Simulation summary

Ca1 Np1 P2 in R-3m by DFT (r2SCAN) => average interband contribution to Im(ε) in the 800–2500 nm range 4.4
Ac2Fe2Ge2C in C2/m by DFT (r2SCAN) => average QTAIM atomic volume of Ac 25.4 Å^3, average QTAIM atomic volume of Fe 14.3 Å^3, average QTAIM atomic volume of Ge 25.8 Å^3, average QTAIM atomic volume of C 14.8 Å^3